According to ωB97M-V/SMD//B3LYP-D4, the aqueous cleavage of the Si-H bond of Si(SiH3)3-H (a cluster model of silicon) by water (helped by F⁻) (3 additional explicit H₂O, etchant at 1 mol L⁻¹, associative reaction path) (remark: this method missed its lab check; a lower path may exist) has a zero-point correction to the Gibbs free energy barrier at 25 °C of -1.4 kJ mol⁻¹ and a thermal enthalpy part of the Gibbs energy barrier at 25 °C of 0.3 kJ mol⁻¹.